Calculated properties

r²SCAN run on TiTa5 (Cmmm) finished: titanium 3d occupation number per atom = 2.8, normalized first moment of the occupied Ti 3d projected density of states about EF = -1.25 eV, tantalum 5d occupation number per atom = 4.1, normalized first moment of the occupied Ta 5d projected density of states about EF = -1.69 eV
r²SCAN run on AgAuZn2 (Fm-3m) finished: silver 4d occupation number per atom = 9.9, normalized first moment of the occupied Ag 4d projected density of states about EF = -5.42 eV, gold 5d occupation number per atom = 9.8, normalized first moment of the occupied Au 5d projected density of states about EF = -5.18 eV, zinc 3d occupation number per atom = 10, normalized first moment of the occupied Zn 3d projected density of states about EF = -7.89 eV
r²SCAN run on CrB-type VB finished: vanadium 3d occupation number per atom = 3.9, normalized first moment of the occupied V 3d projected density of states about EF = -2.55 eV, boron 2p occupation number per atom = 2.6, normalized first moment of the occupied B 2p projected density of states about EF = -4.60 eV
r²SCAN+U run on La2NiIrO6 (P-1) finished: lanthanum 5d occupation number per atom = 1.1, band center ε_5d − E_VBM of occupied La states = -4.23 eV, lanthanum 4f occupation number per atom = 0.2, band center ε_4f − E_VBM of occupied La states = -3.17 eV, nickel 3d occupation number per atom = 8.2, band center ε_3d − E_VBM of occupied Ni states = -3.84 eV
r²SCAN+rVV10 run on C8H10Br2MnN4O2 (C2/c) finished: nitrogen 2p occupation number per atom = 3.2, band center ε_2p − E_VBM of occupied N states = -5.23 eV, hydrogen 1s occupation number per atom = 0.5, band center ε_1s − E_VBM of occupied H states = -7.02 eV, bromine 4p occupation number per atom = 5.6, band center ε_4p − E_VBM of occupied Br states = -1.96 eV
r²SCAN run on La8Au2Si (C2/m) finished: lanthanum 5d occupation number per atom = 2.3, normalized first moment of the occupied La 5d projected density of states about EF = -1.35 eV, lanthanum 4f occupation number per atom = 0.1, normalized first moment of the occupied La 4f projected density of states about EF = -1.10 eV, gold 5d occupation number per atom = 9.4, normalized first moment of the occupied Au 5d projected density of states about EF = -4.92 eV
r²SCAN+rVV10 run on TeS2O8 (C2/m) finished: oxygen 2p occupation number per atom = 4.8, band center ε_2p − E_VBM of occupied O states = -3.03 eV
r²SCAN run on RbNaPbF6 (P312) finished: rubidium 4p occupation number per atom = 6.0, band center ε_4p − E_VBM of occupied Rb states = -5.88 eV, lead 6s occupation number per atom = 0.8, band center ε_6s − E_VBM of occupied Pb states = -5.21 eV, lead 6p occupation number per atom = 0.7, band center ε_6p − E_VBM of occupied Pb states = -2.09 eV
r²SCAN+U+rVV10 run on CrSbBr6 (C2) finished: chromium 3d occupation number per atom = 4.5, band center ε_3d − E_VBM of occupied Cr states = -2.79 eV, antimony 5s occupation number per atom = 2.0, band center ε_5s − E_VBM of occupied Sb states = -7.65 eV, antimony 5p occupation number per atom = 2.1, bromine 4p occupation number per atom = 5.3
r²SCAN run on SrAg3Ga3 (R-3m) finished: silver 4d occupation number per atom = 9.8, normalized first moment of the occupied Ag 4d projected density of states about EF = -5.15 eV, gallium 4s occupation number per atom = 1.3, normalized first moment of the occupied Ga 4s projected density of states about EF = -6.10 eV, gallium 4p occupation number per atom = 2.4, normalized first moment of the occupied Ga 4p projected density of states about EF = -3.27 eV
r²SCAN run on Ca2PtCu (Amm2) finished: platinum 5d occupation number per atom = 9.5, normalized first moment of the occupied Pt 5d projected density of states about EF = -3.02 eV, copper 3d occupation number per atom = 9.8, normalized first moment of the occupied Cu 3d projected density of states about EF = -2.91 eV
r²SCAN run on Tl3Mg2PaS6 (C2/m) finished: thallium 6s occupation number per atom = 1.8, band center ε_6s − E_VBM of occupied Tl states = -4.15 eV, thallium 6p occupation number per atom = 0.9, protactinium 6d occupation number per atom = 2.8, protactinium 5f occupation number per atom = 1.7, band center ε_5f − E_VBM of occupied Pa states = -1.32 eV